{"formula": "CuPdP", "sg": "P4/nmm, #129", "xc": "mBEEF", "near-Fermi-level density of states (DOS, window half-width ≈ 0.2 eV) [states/eV per atom]": 0.517}
{"formula": "Ti6HfAl", "sg": "P-6m2, #187", "case": "(0001) in-plane biaxial strain of +1%", "xc": "HSE06 hybrid DFT", "near-Fermi-level density of states (DOS, window half-width ≈ 0.2 eV) [states/eV per atom]": 0.581, "E(ε) − E(0) [meV atom⁻¹]": 2.773, "avg. in-plane stress (+ = tension) [GPa]": 2.407}